DFT results

Within HSE03, Ca2Pd2TeSeO12 [C2, No. 5] is found to have a m_e* of 2.64 m0.

Ba2Cl3Br [P-3m1, No. 164] was studied in vdW-DF3-opt1, where its m_e* equals 0.44 m0.

Within r2SCAN+SOC, Rb3K2LiSb2 [R-3m] is found to have a m_e* of 0.18 m0.

Within hybrid DFT (HSE06), ScNbO4 [I41/amd] is found to have a m_e* of 0.96 m0.

Within DFT (PBEsol), YAlTa2O8 [P2, No. 3] is found to have a m_e* of 1.99 m0.

Ca4ZnO5 [I4, No. 79] was studied in DFT (r2SCAN), where its m_e* equals 0.43 m0.

Within DFT-LDA, Na2CdBr4 [Cmmm, No. 65] (-1.5% strain applied along the [001] axis) is found to have a m_e* of 0.32 m0.

SiGe [P3m1, No. 156] was studied in M11-L, where its m_e* equals 0.29 m0.

Within DFT (r2SCAN), Cs2PdF3Br [Amm2, No. 38] (remark: doubtful) is found to have a m_e* of 2.15 m0.

Within HISS, C6H12N2O8 [P-1, No. 2] (at 6 GPa) (remark: doubtful) is found to have a m_e* of 3.16 m0.

Within WC, LiAg2BiCl6 [R3, No. 146] is found to have a m_e* of 1.05 m0.

Sn2Pb2SSe3 [P3m1, No. 156] (at 4.5 GPa) was studied in DFT-LDA, where its m_e* equals 0.16 m0.

Rb2TeCl4Br2 [I4/mmm, No. 139] (+0.8% strain applied along the [110] axis) was studied in GLLB-SC, where its m_e* equals 0.68 m0.

Within DFT-LDA, TiCoBi [F-43m, No. 216] is found to have a m_e* of 2.02 m0.

Li2AgF3 [P-3m1, No. 164] (at 1.5 GPa) was studied in hybrid DFT (HSE06), where its m_e* equals 1.14 m0.

Within WC, MgGa2Se2S2 [C2, No. 5] is found to have a m_e* of 0.17 m0.

LuSbO4 [I4_1/a, No. 88] was studied in DFT (r2SCAN), where its m_e* equals 0.37 m0.

LaAlF6 [Fm-3m, No. 225] was studied in hybrid DFT (HSE06), where its m_e* equals 0.63 m0.

MgSnPSb [I2_12_12_1, No. 24] was studied in DFT-LDA, where its m_e* equals 0.06 m0.

Within r2SCAN+D3(BJ), nitrogen (N) [P6_3/mmc, No. 194] ((0001) biaxial strain, ε = +1%) is found to have a m_e* of 1.65 m0.

Within DFT (r2SCAN), ScIn3AlN5 [Imm2, No. 44] is found to have a m_e* of 0.16 m0.

Within TASK, LiCaBN2 [I-4m2, No. 119] is found to have a m_e* of 0.59 m0.

GaAlSe3 [Cmc21] (+2% uniaxial strain along [001]) was studied in GLLB-SC, where its m_e* equals 0.20 m0.

chalcopyrite silver indium telluride (at 3 GPa) was studied in DFT (PBEsol) (remark: doubtful: the gap is so narrow that the bands may be inverted), where its m_e* equals 0.03 m0.

epsilon-tellurium tetraiodide was studied in r2SCAN+D3(BJ), where its m_e* equals 1.11 m0.

Within rVV10, CoTeCl [P-1, No. 2] (at the lattice parameters of CoSeCl) (remark: doubtful) is found to have a m_e* of 0.61 m0.

Within hybrid DFT (HSE06), BaMg2Si2O7 [C2/c, No. 15] (-2% strain applied along the [100] axis) is found to have a m_e* of 0.42 m0.

Within HSEsol, LuOH [F-43m, No. 216] is found to have a m_e* of 0.55 m0.

Within DFT (r2SCAN), InAl4As4Sb [R3m, No. 160] ((0001) biaxial strain, ε = +1%) is found to have a m_e* of 0.10 m0.

Ca2TeF2 [P-3m1, No. 164] ((11-20) biaxial strain, ε = -1.5%) was studied in DFT-LDA, where its m_e* equals 0.54 m0.

Within DFT (r2SCAN), Ti3Si4C7 [R3m, No. 160] (remark: doubtful) is found to have a m_e* of 0.80 m0.

MgCuCl3 [R-3, No. 148] was studied in DFT (PBEsol), where its m_e* equals 0.41 m0.